Simulation summary

At the r²SCAN level, the (110) surface of ScIrCoIn (F-43m) (4.4 Å film) shows a magnetic moment of 0.36 μB/atom.

At the PBEsol level, the (101̄0) surface plane of CoPt₂Ni₃ (No. 164) (9.1 Å film) shows a magnetic moment of 0.77 μB/atom.

According to r²SCAN, a freestanding sheet of MnCoNiSe₃ (No. 11) (2 layers) (remark: doubtful) has a magnetic moment of 0.74 μB/atom.

According to PBEsol, the (101) surface plane of Cr₂Rh₃Zn (No. 123) (8.5 Å film) has a magnetic moment of 0.93 μB/atom.